Ag2Cd (space group I4/mmm) was studied in SCAN (remark: doubtful), where its Fermi-surface average of v_F equals 14.60 10⁵ m/s.